Calculated properties

formula & symmetry & system & functional & result \\
\hline
Ta$_{2}$AgGa$_{5}$ intermetallic & P4/mmm & lattice fixed to that of Ta$_{2}$AgAl$_{5}$ & r2SCAN+rVV10+SOC & N(E) within ~0.2 eV of E$_{F}$ 0.438 states/eV per atom \\
ordered Hf$_{0.5}$Ti$_{0.5}$Te$_{2}$ & P2/m & P = 3 GPa & HSE06+D3(BJ) & N(E) within ~0.2 eV of E$_{F}$ 0.237 states/eV per atom \\
LaNSbZn & R3m & - & HSE & N(E) within ~0.2 eV of E$_{F}$ 0.282 states/eV per atom; average band velocity magnitude at E$_{F}$ 7.070 10⁵ m/s \\
Ba$_{3}$La intermetallic & Fm$\bar{3}$m & - & GGA-PBEsol & N(E) within ~0.2 eV of E$_{F}$ 1.104 states/eV per atom; average band velocity magnitude at E$_{F}$ 3.324 10⁵ m/s; modulus of rigidity (Hill average) 9.90 GPa; Young's modulus (Voigt–Reuss–Hill average) 23.65 GPa; C$_{11}$ 20.45 GPa; C$_{12}$ 9.14 GPa \\
lutetium tin selenide (Lu$_{2}$SnSe) & R$\bar{3}$m & lattice fixed to that of La$_{2}$SnSe & r²SCAN & N(E) within ~0.2 eV of E$_{F}$ 0.082 states/eV per atom \\
molybdenum phosphide (MoP) & P$\bar{6}$m2 & - & HSE12s & N(E) within ~0.2 eV of E$_{F}$ 0.307 states/eV per atom; average band velocity magnitude at E$_{F}$ 7.673 10⁵ m/s \\
FeSb2 & I4/mcm & - & GGA-PBEsol & N(E) within ~0.2 eV of E$_{F}$ 0.925 states/eV per atom; near-E$_{F}$ spin polarization -41.42 %; maximum site-projected spin moment 2.066 Bohr magnetons \\
strontium lanthanum oxide (SrLaO$_{4}$) & Cm & biaxial ε$_{∥}$ = +2.25%, (100) plane & HSEsol & N(E) within ~0.2 eV of E$_{F}$ 0.454 states/eV per atom \\
TaNbAu3 & Cmcm & - & HSE & N(E) within ~0.2 eV of E$_{F}$ 0.492 states/eV per atom \\
lanthanum palladium gallium silicide (LaPdGa$_{2}$Si) & I4mm & - & r2SCAN+SOC & N(E) within ~0.2 eV of E$_{F}$ 0.309 states/eV per atom \\
copper silicide (Cu$_{5}$Si) & P$\bar{6}$2m & -3% strain along [11$\bar{2}$0], no Poisson relaxation & GGA-PBEsol & N(E) within ~0.2 eV of E$_{F}$ 0.295 states/eV per atom; strain energy E$_{s}$ 8.363 meV per atom; uniaxial stress (+ tensile, − compressive) -7.892 GPa \\
tantalum niobium nitride (TaNb$_{2}$N$_{3}$) & Amm2 & - & BLYP & N(E) within ~0.2 eV of E$_{F}$ 0.103 states/eV per atom \\
lanthanum copper silicide (LaCuSi) & P6$_{3}$/mmc & -4.5% strain along [11$\bar{2}$0], no Poisson relaxation & TM & N(E) within ~0.2 eV of E$_{F}$ 0.704 states/eV per atom \\
yttrium iridium phosphide (YIrP$_{2}$) & I$\bar{4}$m2 & lattice fixed to that of YNiP$_{2}$ & optB88-vdW & N(E) within ~0.2 eV of E$_{F}$ 0.467 states/eV per atom; average band velocity magnitude at E$_{F}$ 4.453 10⁵ m/s \\
ordered TiCd$_{0.75}$Hg$_{0.25}$ & I4/mmm & - & LDA & N(E) within ~0.2 eV of E$_{F}$ 1.414 states/eV per atom; maximum site-projected spin moment 0.000 Bohr magnetons \\
CrCuTe4 & P2/m & +3% biaxial strain in the (100) plane, other dimensions held & r²SCAN & N(E) within ~0.2 eV of E$_{F}$ 0.276 states/eV per atom; near-E$_{F}$ spin polarization -10.86 %; maximum site-projected spin moment 3.280 Bohr magnetons; strain energy E$_{s}$ 13.82 meV per atom; average in-plane stress (tensile positive) 2.575 GPa \\